DFT results

According to M11, neutral interstitial helium in CrMnSb₂O₈ (Cmmm) (calculated in a cell of 24 atoms) (remark: not the ground state) has a calculated largest spacing between adjacent energy levels near the Fermi level of 8.206 eV, a calculated E_LUMO − E_HOMO of 8.206 eV, a net spin magnetization integrated over the cell of 14 μB and a largest local magnetic moment (spin contribution) of 4.130 μB.